We ran DFT-r2SCAN on tetragonal Zn<sub>2</sub>OSe (110) in I-42d, tetragonal (top layer Zn, then OSe) and found that its surface energy σ is 0.6 J/m2.